Simulation summary

When C12H12Br4CuN2 [P-1, no. 2] is calculated with r²SCAN+rVV10, the energy above hull (E_hull) is 237 meV/atom, the cohesion energy is 4.60 eV per atom and the crystallographic density Dx is 2.49 g/cm3.
We ran r²SCAN+rVV10 on Ho5Sb3 [P6_3/mcm, no. 193] and found that its EFG tensor eigenvalue Vzz for Sb is 6.65 ×10²¹ V/m², its asymmetry parameter of the electric field gradient at Sb is 0.22, its absolute value of eQV_zz/h at the antimony nucleus is 87.4 MHz and its highest zero-field quadrupole resonance frequency of the Sb nuclei is 26.0 MHz.
We ran DFT-r2SCAN on Sr2AuZnSn2 [P-6m2, no. 187] and found that its mean imaginary dielectric constant ε₂ due to interband transitions at wavelengths of 800 to 2500 nm is 17.
We ran DFT-HSE06 on PbZnMnF6 [P-31c] and found that its largest unsigned sphere-projected magnetic moment among manganese sites is 4.28 μB.